Simulation summary

| Compound | Symmetry | Theory | Remark | Result | measured |
|---|---|---|---|---|---|
| Li₂RhO₂F | #164 | PET-OMat-S (machine-learned potential) | - | c44 32.98 GPa; Poisson's ratio (Voigt–Reuss–Hill average) 0.317; speed of sound (longitudinal, polycrystalline) 5.556 km/s; polycrystalline shear wave velocity 2.879 km/s; θD from elastic constants 454.1 K | - |
| Ca₂SCl₂ | #164 | PET-OMAD-S+D3(BJ) (machine-learned potential) | - | c44 15.24 GPa; Poisson's ratio (Voigt–Reuss–Hill average) 0.258 | - |
| HP3-SiS₂ | - | PBEsol | - | c44 32.52 GPa; Poisson's ratio (Voigt–Reuss–Hill average) 0.212; speed of sound (longitudinal, polycrystalline) 4.743 km/s; polycrystalline shear wave velocity 2.867 km/s; θD from elastic constants 338.5 K | - |
| Mg₃Sn₃S₄Se₂ | #156 | PET-OMat-S (machine-learned potential) | - | c44 40.90 GPa; Poisson's ratio (Voigt–Reuss–Hill average) 0.271; speed of sound (longitudinal, polycrystalline) 4.761 km/s; polycrystalline shear wave velocity 2.668 km/s; θD from elastic constants 314.3 K | - |
| CoPt₅ | #189 | EAM (force field) | - | c44 49.17 GPa; Poisson's ratio (Voigt–Reuss–Hill average) 0.384; speed of sound (longitudinal, polycrystalline) 4.197 km/s; polycrystalline shear wave velocity 1.820 km/s; θD from elastic constants 251.4 K | - |
| B₂NP | #156 | PBEsol | - | c44 167.4 GPa; Poisson's ratio (Voigt–Reuss–Hill average) 0.166; empirical Vickers hardness estimate 29.11 GPa; speed of sound (longitudinal, polycrystalline) 12.30 km/s; polycrystalline shear wave velocity 7.785 km/s; θD from elastic constants 1240 K | - |
| Ti3Mo2 | R-3m | MACE-MPA-0 (machine-learned potential) | - | c44 49.11 GPa; Poisson's ratio (Voigt–Reuss–Hill average) 0.346; speed of sound (longitudinal, polycrystalline) 5.592 km/s; polycrystalline shear wave velocity 2.716 km/s; θD from elastic constants 359.2 K | Ti0.6Mo0.4 (alloy, bcc (β), Im-3m): Debye temperature 365 K (calorimetric, low-temperature specific heat) |
| SrMgAuGa | R3m | MACE-MPA-0 (machine-learned potential) | - | c44 14.20 GPa; Poisson's ratio (Voigt–Reuss–Hill average) 0.248; speed of sound (longitudinal, polycrystalline) 2.782 km/s; polycrystalline shear wave velocity 1.611 km/s; θD from elastic constants 179.2 K | - |
| Cs₂YLuS₄ | #164 | PET-MAD-S 1.6+D3(BJ) (machine-learned potential) | - | c44 28.10 GPa; Poisson's ratio (Voigt–Reuss–Hill average) 0.240; speed of sound (longitudinal, polycrystalline) 4.221 km/s; polycrystalline shear wave velocity 2.467 km/s; θD from elastic constants 268.8 K | - |
| MnBeZn2O4 | I-42m | PBE0 | - | c44 87.69 GPa; maximum local spin moment 4.257 μB; Poisson's ratio (Voigt–Reuss–Hill average) 0.335; speed of sound (longitudinal, polycrystalline) 6.793 km/s; polycrystalline shear wave velocity 3.385 km/s; θD from elastic constants 513.9 K | - |
| LaCoCd₅ | #123 | PET-OMat-S (machine-learned potential) | - | c44 22.65 GPa; Poisson's ratio (Voigt–Reuss–Hill average) 0.332; speed of sound (longitudinal, polycrystalline) 3.221 km/s; polycrystalline shear wave velocity 1.616 km/s; θD from elastic constants 187.1 K | - |
| LaPdSb | #216 | r2SCAN | - | c44 28.79 GPa; Poisson's ratio (Voigt–Reuss–Hill average) 0.315; speed of sound (longitudinal, polycrystalline) 4.110 km/s; polycrystalline shear wave velocity 2.135 km/s; θD from elastic constants 238.5 K | - |
| Ti₃TaGa₂C₂ | #156 | PET-MAD-S 1.6 (machine-learned potential) | - | c44 120.7 GPa; Poisson's ratio (Voigt–Reuss–Hill average) 0.194; speed of sound (longitudinal, polycrystalline) 6.225 km/s; polycrystalline shear wave velocity 3.834 km/s; θD from elastic constants 526.3 K | - |
| InBSb₂ | #115 | HSE06 | - | c44 38.85 GPa; Poisson's ratio (Voigt–Reuss–Hill average) 0.268; empirical Vickers hardness estimate 5.432 GPa; speed of sound (longitudinal, polycrystalline) 4.351 km/s; polycrystalline shear wave velocity 2.448 km/s; θD from elastic constants 275.4 K | - |
| Pt3S4Se2 | P3m1 | rVV10 | - | c44 26.97 GPa; Poisson's ratio (Voigt–Reuss–Hill average) 0.237 | - |
| ZrZnAg | #107 | PET-OMAD-S (machine-learned potential) | - | c44 71.00 GPa; Poisson's ratio (Voigt–Reuss–Hill average) 0.351 | - |
| Bi₆WO₁₂ | #148 | SevenNet-0 (machine-learned potential) | - | c44 25.98 GPa; Poisson's ratio (Voigt–Reuss–Hill average) 0.325; speed of sound (longitudinal, polycrystalline) 3.470 km/s; polycrystalline shear wave velocity 1.765 km/s; θD from elastic constants 234.6 K | - |
| Y₃Ir₂Zn | #123 | MACE-MPA-0 (machine-learned potential) | doubtful: the cell is unstable against strain in DFT | c44 46.26 GPa; Poisson's ratio (Voigt–Reuss–Hill average) 0.331; speed of sound (longitudinal, polycrystalline) 4.046 km/s; polycrystalline shear wave velocity 2.032 km/s; θD from elastic constants 245.8 K | - |
| InB₄N₅ | #119 | SevenNet-l3i5 (machine-learned potential) | - | c44 116.8 GPa; Poisson's ratio (Voigt–Reuss–Hill average) 0.235; speed of sound (longitudinal, polycrystalline) 9.137 km/s; polycrystalline shear wave velocity 5.375 km/s; θD from elastic constants 905.7 K | - |
| Hf₄InAl | #187 | MACE-MPA-0 (machine-learned potential) | - | c44 57.95 GPa; Poisson's ratio (Voigt–Reuss–Hill average) 0.302; speed of sound (longitudinal, polycrystalline) 4.045 km/s; polycrystalline shear wave velocity 2.156 km/s; θD from elastic constants 260.9 K | - |
| SnSb₂S₂Te₂ | #160 | LDA | - | c44 31.53 GPa; Poisson's ratio (Voigt–Reuss–Hill average) 0.260 | - |
| Cd₄HgS₄Se | #160 | Stillinger-Weber (force field) | - | c44 32.36 GPa; Poisson's ratio (Voigt–Reuss–Hill average) 0.251; speed of sound (longitudinal, polycrystalline) 4.373 km/s; polycrystalline shear wave velocity 2.520 km/s; θD from elastic constants 283.2 K | - |
| In₂Al₅As₆P | #160 | PET-OMAD-S (machine-learned potential) | - | c44 27.90 GPa; Poisson's ratio (Voigt–Reuss–Hill average) 0.284; empirical Vickers hardness estimate 4.889 GPa; speed of sound (longitudinal, polycrystalline) 5.062 km/s; polycrystalline shear wave velocity 2.782 km/s; θD from elastic constants 320.3 K | - |
| Hf2Ti3ZrN6 | P-3m1 | PET-MAD-S 1.6 (machine-learned potential) | - | c44 181.4 GPa; Poisson's ratio (Voigt–Reuss–Hill average) 0.242; speed of sound (longitudinal, polycrystalline) 6.952 km/s; polycrystalline shear wave velocity 4.054 km/s; θD from elastic constants 607.6 K | - |
| La2RhTe | R-3m | PET-OMat-S (machine-learned potential) | - | c44 25.97 GPa; Poisson's ratio (Voigt–Reuss–Hill average) 0.318; speed of sound (longitudinal, polycrystalline) 3.508 km/s; polycrystalline shear wave velocity 1.812 km/s; θD from elastic constants 193.4 K | - |
| Ga3AlAs2Sb2 | P3m1 | PET-MAD-S 1.6 (machine-learned potential) | - | c44 29.60 GPa; Poisson's ratio (Voigt–Reuss–Hill average) 0.249; empirical Vickers hardness estimate 5.307 GPa; speed of sound (longitudinal, polycrystalline) 4.558 km/s; polycrystalline shear wave velocity 2.636 km/s; θD from elastic constants 294.7 K | - |
| InGaAlAs₃ | #156 | PET-MAD-S 1.6+D3(BJ) (machine-learned potential) | - | c44 30.60 GPa; Poisson's ratio (Voigt–Reuss–Hill average) 0.270; empirical Vickers hardness estimate 5.208 GPa; speed of sound (longitudinal, polycrystalline) 4.695 km/s; polycrystalline shear wave velocity 2.635 km/s; θD from elastic constants 301.4 K | - |
| Cd₃HgZn₃S₇ | #160 | Stillinger-Weber (force field) | - | c44 30.32 GPa; Poisson's ratio (Voigt–Reuss–Hill average) 0.300; speed of sound (longitudinal, polycrystalline) 5.011 km/s; polycrystalline shear wave velocity 2.676 km/s; θD from elastic constants 315.0 K | - |
| fluorite-type PtSn2 | Fm-3m | r2SCAN | - | c44 24.45 GPa; Poisson's ratio (Voigt–Reuss–Hill average) 0.380; speed of sound (longitudinal, polycrystalline) 3.674 km/s; polycrystalline shear wave velocity 1.619 km/s; θD from elastic constants 192.0 K | - |
| CaCo₂SiP | #107 | PET-OMat-S (machine-learned potential) | - | c44 94.34 GPa; Poisson's ratio (Voigt–Reuss–Hill average) 0.200; speed of sound (longitudinal, polycrystalline) 6.627 km/s; polycrystalline shear wave velocity 4.059 km/s; θD from elastic constants 548.0 K | - |
| Ti₄IrAu | #123 | HSE06 | - | c44 121.3 GPa; Poisson's ratio (Voigt–Reuss–Hill average) 0.280; speed of sound (longitudinal, polycrystalline) 5.393 km/s; polycrystalline shear wave velocity 2.980 km/s; θD from elastic constants 391.8 K | - |
| Sr₂Ag₂MgO₂Se₂ | #139 | MACE-MPA-0+D3(BJ) (machine-learned potential) | - | c44 36.06 GPa; Poisson's ratio (Voigt–Reuss–Hill average) 0.250; speed of sound (longitudinal, polycrystalline) 4.485 km/s; polycrystalline shear wave velocity 2.590 km/s; θD from elastic constants 327.5 K | - |